{"formula": "ScHfNi", "case": "(001) film, about 8 Å thick (on the ordered crystal's own axes), with Si for the outermost Sc", "xc": "DFT (r2SCAN)", "work function [eV]": 3.9}
{"formula": "(100)-oriented Pd3In2Sb surface", "sg": "Cmcm", "case": "thickness t = 12.2 Å", "xc": "DFT (r2SCAN)", "work function [eV]": 4.3}
{"formula": "Cr8N", "sg": "P42/mnm", "case": "(100) surface, 16.5 Å film", "xc": "DFT-PBEsol", "work function [eV]": 5.0}
{"formula": "RhIn4", "sg": "P4/mmm", "case": "(001) surface, 12.0 Å film", "xc": "DFT (LDA)", "work function [eV]": 4.1}
{"formula": "(100)-oriented Ga5Al7 surface", "sg": "C2/m", "case": "thickness t = 6.6 Å", "xc": "OFR2", "work function [eV]": 4.3}
{"formula": "(100)-oriented Y8RuCu2 surface", "sg": "C2/m", "case": "thickness t = 8.1 Å", "xc": "HISS", "work function [eV]": 3.1}
{"formula": "(010)-oriented BaRh2Si2 surface", "sg": "P21/c", "case": "thickness t = 10.0 Å", "xc": "DFT-PBEsol", "work function [eV]": 3.5}
{"formula": "(11-20)-oriented Mo2AlC surface", "sg": "R3m", "case": "thickness t = 6.0 Å", "xc": "DFT-PBEsol", "work function [eV]": 4.0}